{"compound": "CaYAl4", "space_group": "F-43m, #216", "method": "r2SCAN", "formation enthalpy [eV/atom]": -0.46}
{"compound": "IrAl3", "space_group": "Cmcm, #63", "method": "r2SCAN", "reflectivity for light of wavelength 450 nm [%]": 49, "reflectivity for light of wavelength 550 nm [%]": 52, "reflectivity for light of wavelength 633 nm [%]": 53, "reflectivity for light of wavelength 650 nm [%]": 53}